r2SCAN+D3 predicts that α-NaOH has a net spin moment of 0.00 Bohr magnetons per atom.
r²SCAN predicts that TaNiBi (space group Pmma) has a net spin moment of 0.00 Bohr magnetons per atom.
r²SCAN predicts that Mg₃Zr₂F₁₄ (space group C2/m) has a net spin moment of 0.00 Bohr magnetons per atom.
r2SCAN+rVV10 predicts that BaGa₂GeSe₆ (space group P1) has a net spin moment of 0.00 Bohr magnetons per atom.
r²SCAN predicts that Zr₃RhIr₂Sn₃ (space group P6̄2m) has a net spin moment of 0.00 Bohr magnetons per atom.
GGA-PBE gives CeIr₃ (space group P6₃/mmc) a net spin moment of 0.00 Bohr magnetons per atom.
r2SCANh predicts that Pb₂(SeO₃)(SeO₄) (space group P2₁/m) has a net spin moment of 0.00 Bohr magnetons per atom.
r2SCAN+U+rVV10 predicts that MnGeO3 (space group C2/c) has a net spin moment of 0.00 Bohr magnetons per atom.
GGA-PBE gives NaCo₅O₈ (space group R3̄m) a net spin moment of 0.00 Bohr magnetons per atom.
r²SCAN gives HfIr₂B₂ (space group Cc) a net spin moment of 0.00 Bohr magnetons per atom.
r²SCAN gives SrGeOsO₅ (space group C2/c) a net spin moment of 0.00 Bohr magnetons per atom.
r²SCAN gives PtAs₂ (space group Pa3̄) a net spin moment of 0.00 Bohr magnetons per atom.
GGA-PBE gives Suzuki-type Li₆VCl₈ a net spin moment of 0.00 Bohr magnetons per atom.
r²SCAN predicts that Ni₃O₄ (space group C2/m) has a net spin moment of 0.00 Bohr magnetons per atom.
r²SCAN gives KLaCo4P4 (space group P4/mmm) (remark: the magnetic order is undecided) a net spin moment of 0.00 Bohr magnetons per atom.
r²SCAN gives RbMoF₄ (space group Cmc2₁) a net spin moment of 0.00 Bohr magnetons per atom.
r2SCAN+U gives AcCoO₃ (space group Pm3̄m) a net spin moment of 0.40 Bohr magnetons per atom.
r²SCAN predicts that Mg₂OsSi (space group P6₃/mmc) has a net spin moment of 0.00 Bohr magnetons per atom.
r²SCAN predicts that Cu3PdO4 (space group C2/c) has a net spin moment of 0.12 Bohr magnetons per atom.
r²SCAN predicts that LiNi3O4 (space group Pm-3m) has a net spin moment of 0.00 Bohr magnetons per atom.
r2SCAN+U predicts that MnSiO₃ (space group Pnma) has a net spin moment of 0.00 Bohr magnetons per atom.
r2SCAN+U+rVV10 gives Ba₂MnO₂(BO₃) (space group Ima2) (remark: the magnetic order is undecided) a net spin moment of 0.44 Bohr magnetons per atom.
r2SCAN+D4 predicts that 3R-NbSe₂ (remark: the magnetic order is undecided) has a net spin moment of 0.30 Bohr magnetons per atom.
r²SCAN predicts that Ba2TaAg3P4 (space group P42/nnm) has a net spin moment of 0.00 Bohr magnetons per atom.
GGA-PBE predicts that ZrOS (space group P6₃mc) has a net spin moment of 0.00 Bohr magnetons per atom.
r²SCAN predicts that SrFe₄Al₈ (space group I4/mmm) has a net spin moment of 0.64 Bohr magnetons per atom.
GGA-PBE gives CeRh2B2C (space group I4/mmm) a net spin moment of 0.03 Bohr magnetons per atom.
r²SCAN gives K₄FeCrS₄ (space group I222) a net spin moment of 0.00 Bohr magnetons per atom.
r²SCAN gives LiWS2 (space group P21/m) a net spin moment of 0.00 Bohr magnetons per atom.
r²SCAN gives Cu₄NiO₅ (space group C2) a net spin moment of 0.00 Bohr magnetons per atom.
r²SCAN gives NaFe₂Ni₃ (space group P6/mmm) a net spin moment of 1.32 Bohr magnetons per atom.
rev-vdW-DF2 predicts that TlSbO₃ (space group R3̄) has a net spin moment of 0.00 Bohr magnetons per atom.